amorphous Ga-Zn oxide (Ga:Zn = 5:1), O atom (bonded to 2 Ga and 1 Zn; 3.88 Å from the defect) at an O vacancy with one H 3.9 Å away (charge -1; as H on metal; the missing O was bonded to 2 Ga and 2 Zn; the metals nearest to the vacant site are Ga at 1.4 Å, Ga at 1.7 Å, Ga at 2.1 Å, Ga at 3.0 Å and Ga at 3.6 Å) by LAK on r²SCAN geometries (remark: such values missed their lab check; a learned potential made the glass; metals trap two of the electrons; the sign means little, as η is near 1) → quadrupole coupling C_Q of ¹⁷O -3.86 MHz
a-In-Ga-O (cation ratio In:Ga = 1:1), O atom (bonded to 2 In and 2 Ga; to 1 In and 2 Ga without the defect; 2.81 Å from the defect) at an O vacancy (charge +2; the missing O was bonded to 1 In and 2 Ga; nearest metals Ga at 1.8 Å, Ga at 2.3 Å, In at 2.5 Å, In at 3.1 Å and In at 3.4 Å) by LAK on r²SCAN geometries (remark: such values missed their lab check; a learned potential made the glass) → quadrupole coupling C_Q of ¹⁷O -2.14 MHz
amorphous mixed oxide of indium, gallium and zinc in the atomic proportions 10:1:1, O atom (bonded to 4 In; 3.69 Å from the defect) at an O vacancy (charge +2; the missing O was bonded to 4 In; nearest metals In at 2.1 Å, In at 2.2 Å, In at 2.5 Å, In at 2.6 Å and Zn at 3.4 Å) by HSE06 on r²SCAN geometries (remark: such values missed their lab check; a learned potential made the glass) → quadrupole coupling C_Q of ¹⁷O 2.02 MHz
amorphous mixed oxide of indium, gallium and zinc in the atomic proportions 3:1:1, O atom (bonded to 3 In, 1 Ga and 1 Zn; to 1 In, 1 Ga and 1 Zn without the defect; 3.82 Å from the defect) at an O vacancy (charge +2; the missing O was bonded to 1 In, 1 Ga and 1 Zn; nearest metals In at 2.1 Å, Ga at 2.1 Å, Zn at 2.4 Å, In at 3.2 Å and Ga at 3.3 Å) by HSE06 on r²SCAN geometries (remark: such values missed their lab check; a learned potential made the glass; the sign means little, as η is near 1) → quadrupole coupling C_Q of ¹⁷O -2.73 MHz
amorphous In-Zn oxide (In:Zn = 5:1), O atom (bonded to 4 In at 2.19 to 2.34 Å), defect-free, quenched sample 4 by r2SCAN (remark: such values missed their lab check; a learned potential made the glass) → quadrupole coupling C_Q of ¹⁷O 2.07 MHz, field-gradient asymmetry η 0.81
amorphous mixed oxide of indium, gallium and zinc in the atomic proportions 2:1:2, O atom (of a hydroxyl; neighbours Zn at 2.07 Å (which has 3 O), In at 2.24 Å (6 O), Zn at 2.25 Å (5 O); H at 0.966 Å; 0.97 Å from the defect) at interstitial H (charge -1; as a hydroxyl; nearest metals Zn at 2.6 Å, Zn at 2.7 Å, In at 2.7 Å, Ga at 3.0 Å and Zn at 3.2 Å) by r2SCAN (remark: such values missed their lab check; a learned potential made the glass; it may ionize in a larger cell; metals trap two of the electrons, and in HSE06 such forms are almost never as stable as charge +1; includes a lasting rearrangement of the glass) → quadrupole coupling C_Q of ¹⁷O -6.96 MHz, field-gradient asymmetry η 0.64
amorphous mixed oxide of indium, gallium and zinc in the atomic proportions 1:2:1, O atom (bonded to 2 In and 2 Ga; 3.10 Å from the defect) at interstitial H (charge +1; as a hydroxyl; nearest metals Ga at 2.3 Å, In at 2.6 Å, Ga at 2.8 Å, Ga at 2.8 Å and Ga at 2.9 Å) by r2SCAN (remark: such values missed their lab check; a learned potential made the glass; the sign means little, as η is near 1) → quadrupole coupling C_Q of ¹⁷O -3.43 MHz, field-gradient asymmetry η 0.90
amorphous-phase Ga<sub>2</sub>O<sub>3</sub>, O atom (bonded to 3 Ga; 3.80 Å from the defect) at an O vacancy holding one H (charge -1; as H on metal; the missing O was bonded to 3 Ga; nearest metals Ga at 1.5 Å, Ga at 1.7 Å, Ga at 2.0 Å, Ga at 3.1 Å and Ga at 3.3 Å) by LAK on r²SCAN geometries (remark: such values missed their lab check; a learned potential made the glass; metals trap two of the electrons) → quadrupole coupling C_Q of ¹⁷O 5.12 MHz
a-Ga-Zn-O (cation ratio Ga:Zn = 1:1), O atom (bonded to 1 Ga and 2 Zn at 1.83 to 1.99 Å) (the higher in coupling of 2 such), pristine structure from quench run 7 by r2SCAN (remark: such values missed their lab check; a learned potential made the glass) → quadrupole coupling C_Q of ¹⁷O 3.90 MHz, field-gradient asymmetry η 0.28
amorphous mixed oxide of indium, gallium and zinc in the atomic proportions 5:1:3, O atom (bonded to 2 In, 1 Ga and 1 Zn; 3.59 Å from the defect) at an O vacancy holding one H (charge -1; as H on metal; the missing O was bonded to 3 In and 1 Zn; nearest metals In at 1.6 Å, In at 2.0 Å, Zn at 2.1 Å, In at 2.7 Å and In at 3.4 Å) by HSE06 on r²SCAN geometries (remark: such values missed their lab check; a learned potential made the glass; it may ionize in a larger cell; metals trap two of the electrons, and in HSE06 such forms are almost never as stable as charge +1) → quadrupole coupling C_Q of ¹⁷O 3.93 MHz
amorphous mixed oxide of indium, gallium and zinc in the atomic proportions 1:4:1, O atom (bonded to 2 Ga and 1 Zn; 3.47 Å from the defect) at interstitial H (charge +1; as a hydroxyl; nearest metals Zn at 2.4 Å, In at 2.7 Å, In at 2.8 Å, Zn at 2.9 Å and Ga at 3.2 Å) by r2SCAN (remark: such values missed their lab check; a learned potential made the glass) → quadrupole coupling C_Q of ¹⁷O 5.04 MHz, field-gradient asymmetry η 0.33
a-In-Zn-O (cation ratio In:Zn = 2:1), O atom (bonded to 3 In and 1 Zn at 2.00 to 2.21 Å), pristine structure from quench run 6 by r2SCAN (remark: such values missed their lab check; a learned potential made the glass) → quadrupole coupling C_Q of ¹⁷O 3.17 MHz, field-gradient asymmetry η 0.43
a-In-Zn-O (cation ratio In:Zn = 1:2), O atom (bonded to 2 In and 2 Zn; 3.19 Å from the defect) at an O vacancy holding one H (charge -1; as H on metal; the missing O was bonded to 3 Zn; nearest metals Zn at 1.7 Å, Zn at 1.7 Å, Zn at 2.8 Å, Zn at 3.1 Å and In at 3.1 Å) by r2SCAN (remark: such values missed their lab check; a learned potential made the glass; it may ionize in a larger cell; metals trap two of the electrons, and in HSE06 such forms are almost never as stable as charge +1; includes a lasting rearrangement of the glass) → quadrupole coupling C_Q of ¹⁷O 2.84 MHz, field-gradient asymmetry η 0.43
a-In-Ga-O (cation ratio In:Ga = 1:2), O atom (bonded to 1 In and 3 Ga; 2.89 Å from the defect) at an O vacancy (charge 0; the missing O was bonded to 3 Ga; nearest metals Ga at 1.5 Å, Ga at 1.5 Å, Ga at 2.4 Å, Ga at 3.0 Å and Ga at 3.0 Å) by HSE06 on r²SCAN geometries (remark: such values missed their lab check; a learned potential made the glass) → quadrupole coupling C_Q of ¹⁷O 3.82 MHz
amorphous In-Ga-Zn oxide (In:Ga:Zn = 1:3:6), O atom (bonded to 4 Zn; 3.22 Å from the defect) at an O vacancy (charge +2; the missing O was bonded to 1 Ga and 2 Zn; nearest metals Zn at 2.3 Å, Zn at 2.4 Å, Zn at 2.9 Å, Ga at 3.0 Å and Ga at 3.1 Å) by HSE06 on r²SCAN geometries (remark: such values missed their lab check; a learned potential made the glass; includes a lasting rearrangement of the glass) → quadrupole coupling C_Q of ¹⁷O 2.48 MHz
a-In-Ga-O (cation ratio In:Ga = 1:5), O atom (bonded to 1 In and 2 Ga at 1.86 to 2.08 Å), pristine structure from quench run 6 by HSE06 on r²SCAN geometries (remark: such values missed their lab check; a learned potential made the glass) → quadrupole coupling C_Q of ¹⁷O 5.32 MHz
amorphous mixed oxide of indium, gallium and zinc in the atomic proportions 2:3:1, O atom (bonded to 1 In and 2 Ga; 2.78 Å from the defect) at an O vacancy holding one H (charge -1; as H on metal; the missing O was bonded to 1 In, 2 Ga and 1 Zn; nearest metals In at 1.6 Å, Ga at 2.0 Å, Ga at 2.1 Å, Zn at 2.7 Å and Ga at 3.5 Å) by HSE06 on r²SCAN geometries (remark: such values missed their lab check; a learned potential made the glass; it may ionize in a larger cell; metals trap two of the electrons, and in HSE06 such forms are almost never as stable as charge +1) → quadrupole coupling C_Q of ¹⁷O 4.65 MHz
amorphous In-Ga-Zn oxide (In:Ga:Zn = 4:2:3), O atom (bonded to 1 In, 1 Ga and 1 Zn; to 1 In, 2 Ga and 1 Zn without the defect; 2.73 Å from the defect) at an O vacancy holding two H (charge 0; as two H on metals; the missing O was bonded to 1 In, 1 Ga and 2 Zn; nearest metals Ga at 1.6 Å, Zn at 1.9 Å, In at 2.5 Å, Zn at 2.7 Å and Zn at 3.4 Å) by r2SCAN (remark: such values missed their lab check; a learned potential made the glass) → quadrupole coupling C_Q of ¹⁷O 4.48 MHz, field-gradient asymmetry η 0.22
a-Ga-Zn-O (cation ratio Ga:Zn = 1:5), O atom (bonded to 1 Ga and 2 Zn; 3.00 Å from the defect) at an O vacancy with one H 2.3 Å away (charge -1; as H on metal; the missing O was bonded to 1 Ga and 3 Zn; the metals nearest to the vacant site are Zn at 1.3 Å, Ga at 1.5 Å, Zn at 2.0 Å, Zn at 2.4 Å and Zn at 3.5 Å) by r2SCAN (remark: such values missed their lab check; a learned potential made the glass; metals trap two of the electrons, and in HSE06 such forms are almost never as stable as charge +1) → quadrupole coupling C_Q of ¹⁷O 3.80 MHz, field-gradient asymmetry η 0.06
a-In-Zn-O (cation ratio In:Zn = 1:1), O atom (bonded to 4 In; 3.69 Å from the defect) at an O vacancy holding two H (charge +2; as one H on metal and a hydroxyl; the missing O was bonded to 2 In and 2 Zn; nearest metals Zn at 1.9 Å, In at 2.1 Å, Zn at 2.6 Å, In at 3.0 Å and In at 3.6 Å) by HSE06 on r²SCAN geometries (remark: such values missed their lab check; a learned potential made the glass) → quadrupole coupling C_Q of ¹⁷O -2.67 MHz
a-In-Ga-O (cation ratio In:Ga = 2:1), O atom (bonded to 1 In and 3 Ga; to 1 In and 2 Ga without the defect; 1.59 Å from the defect) at an O vacancy (charge +2; the missing O was bonded to 2 In and 2 Ga; nearest metals In at 1.8 Å, Ga at 2.1 Å, In at 2.2 Å, Ga at 2.6 Å and Ga at 3.4 Å) by HSE06 on r²SCAN geometries (remark: such values missed their lab check; a learned potential made the glass; includes a lasting rearrangement of the glass; the sign means little, as η is near 1) → quadrupole coupling C_Q of ¹⁷O 3.95 MHz
amorphous mixed oxide of indium, gallium and zinc in the atomic proportions 2:1:3, O atom (bonded to 2 Ga and 1 Zn; 3.36 Å from the defect) at interstitial H (charge -1; as a hydroxyl; nearest metals Zn at 2.3 Å, Zn at 2.3 Å, Zn at 2.5 Å, Zn at 2.6 Å and Zn at 2.8 Å) by r2SCAN (remark: such values missed their lab check; a learned potential made the glass; metals trap two of the electrons, and in HSE06 such forms are almost never as stable as charge +1; includes a lasting rearrangement of the glass) → quadrupole coupling C_Q of ¹⁷O 4.91 MHz, field-gradient asymmetry η 0.42
amorphous-phase In<sub>2</sub>O<sub>3</sub>, O atom (bonded to 4 In; 2.66 Å from the defect) at an O vacancy holding two H (charge +2; as one H on metal and a hydroxyl; the missing O was bonded to 4 In; nearest metals In at 2.1 Å, In at 2.1 Å, In at 2.4 Å, In at 2.6 Å and In at 3.5 Å) by HSE06 on r²SCAN geometries (remark: such values missed their lab check; a learned potential made the glass) → quadrupole coupling C_Q of ¹⁷O -1.86 MHz
amorphous mixed oxide of indium, gallium and zinc in the atomic proportions 1:1:2, O atom (bonded to 1 Ga and 2 Zn; to 1 In, 1 Ga and 2 Zn without the defect; 2.88 Å from the defect) at an O vacancy with one H 4.3 Å away (charge -1; as H on metal; the missing O was bonded to 2 In and 2 Zn; the metals nearest to the vacant site are In at 1.7 Å, Zn at 1.9 Å, Zn at 2.0 Å, Zn at 2.6 Å and Zn at 3.3 Å) by r2SCAN (remark: such values missed their lab check; a learned potential made the glass; it may ionize in a larger cell; metals trap two of the electrons, and in HSE06 such forms are almost never as stable as charge +1; includes a lasting rearrangement of the glass) → quadrupole coupling C_Q of ¹⁷O -3.75 MHz, field-gradient asymmetry η 0.61
amorphous mixed oxide of indium, gallium and zinc in the atomic proportions 1:3:2, O atom (bonded to 1 In, 2 Ga and 1 Zn; to 1 In, 1 Ga and 1 Zn without the defect; 2.48 Å from the defect) at an O vacancy holding one H (charge -1; as H on metal; the missing O was bonded to 2 Ga and 1 Zn; nearest metals Ga at 1.5 Å, Ga at 1.6 Å, Zn at 2.0 Å, Ga at 3.5 Å and Zn at 3.5 Å) by LAK on r²SCAN geometries (remark: such values missed their lab check; a learned potential made the glass; metals trap two of the electrons, and in HSE06 such forms are almost never as stable as charge +1) → quadrupole coupling C_Q of ¹⁷O 1.99 MHz
amorphous In-Ga-Zn oxide (In:Ga:Zn = 4:1:1), O atom (bonded to 3 In and 1 Zn; 3.46 Å from the defect) at an O vacancy with one H 3.6 Å away (charge -1; as H on metal; the missing O was bonded to 2 In, 1 Ga and 1 Zn; the metals nearest to the vacant site are Zn at 1.8 Å, In at 1.8 Å, Zn at 2.5 Å, In at 2.7 Å and In at 3.5 Å) by HSE06 on r²SCAN geometries (remark: such values missed their lab check; a learned potential made the glass; it may ionize in a larger cell; metals trap two of the electrons, and in HSE06 such forms are almost never as stable as charge +1) → quadrupole coupling C_Q of ¹⁷O 2.71 MHz
amorphous In-Zn oxide (In:Zn = 1:3), O atom (bonded to 4 Zn; 2.97 Å from the defect) at an O vacancy (charge +2; the missing O was bonded to 1 In and 3 Zn; nearest metals Zn at 2.2 Å, Zn at 2.4 Å, Zn at 2.4 Å, In at 2.6 Å and Zn at 3.1 Å) by r2SCAN (remark: such values missed their lab check; a learned potential made the glass; the sign means little, as η is near 1) → quadrupole coupling C_Q of ¹⁷O -1.32 MHz, field-gradient asymmetry η 0.90
a-Ga-Zn-O (cation ratio Ga:Zn = 2:1), O atom (bonded to 3 Ga; 3.34 Å from the defect) at an O vacancy holding one H (charge -1; as H on metal; the missing O was bonded to 2 Ga and 2 Zn; nearest metals Ga at 1.6 Å, Ga at 2.1 Å, Zn at 2.4 Å, Zn at 3.3 Å and Zn at 3.4 Å) by HSE06 on r²SCAN geometries (remark: such values missed their lab check; a learned potential made the glass; metals trap two of the electrons; includes a lasting rearrangement of the glass) → quadrupole coupling C_Q of ¹⁷O 5.05 MHz
amorphous mixed oxide of indium, gallium and zinc in the atomic proportions 2:1:1, O atom (neighbours Ga at 1.84 Å (which has 4 O), Zn at 1.88 Å (4 O), In at 2.23 Å (4 O); 3.18 Å from the defect) at an O vacancy holding one H (charge -1; as H on metal; the missing O was bonded to 2 In and 1 Ga; nearest metals In at 2.0 Å, In at 2.1 Å, Ga at 2.1 Å, Zn at 2.7 Å and Zn at 3.2 Å) by LAK on r²SCAN geometries (remark: such values missed their lab check; a learned potential made the glass; it may ionize in a larger cell; metals trap two of the electrons, and in HSE06 such forms are almost never as stable as charge +1) → quadrupole coupling C_Q of ¹⁷O 4.18 MHz, field-gradient asymmetry η 0.86
a-In-Ga-O (cation ratio In:Ga = 3:1), O atom (bonded to 1 In and 2 Ga; 2.84 Å from the defect) at an O vacancy with one H 3.6 Å away (charge -1; as H on metal; the missing O was bonded to 3 In and 1 Ga; the metals nearest to the vacant site are Ga at 1.3 Å, In at 1.7 Å, In at 2.6 Å, In at 2.6 Å and In at 3.7 Å) by HSE06 on r²SCAN geometries (remark: such values missed their lab check; a learned potential made the glass; metals trap two of the electrons, and in HSE06 such forms are almost never as stable as charge +1) → quadrupole coupling C_Q of ¹⁷O 5.88 MHz
amorphous Ga-Zn oxide (Ga:Zn = 1:2), O atom (bonded to 4 Zn; 3.04 Å from the defect) at an O vacancy (charge 0; the missing O was bonded to 1 Ga and 3 Zn; nearest metals Zn at 1.4 Å, Ga at 1.7 Å, Zn at 2.5 Å, Zn at 2.7 Å and Zn at 2.8 Å) by HSE06 on r²SCAN geometries (remark: such values missed their lab check; a learned potential made the glass) → quadrupole coupling C_Q of ¹⁷O 4.24 MHz
amorphous-phase InGaZnO<sub>4</sub>, O atom (bonded to 1 In, 1 Ga and 1 Zn; 2.32 Å from the defect) at an O vacancy holding one H (charge -1; as H on metal; the missing O was bonded to 1 In, 1 Ga and 1 Zn; nearest metals Zn at 1.7 Å, In at 1.9 Å, Ga at 2.3 Å, Ga at 2.6 Å and Ga at 3.1 Å) by HSE06 on r²SCAN geometries (remark: such values missed their lab check; a learned potential made the glass; it may ionize in a larger cell; metals trap two of the electrons, and in HSE06 such forms are almost never as stable as charge +1) → quadrupole coupling C_Q of ¹⁷O 5.77 MHz